With DFT (r2SCAN), we obtain for TiVO4 (space group I-4m2) (started as F222) a mean density of states in a window of roughly ±0.2 eV centred on EF of 0.546 states/eV per atom, a spin polarization near EF of 99.99 % and a maximum spin magnetic moment on a single atom of 0.857 μ_B.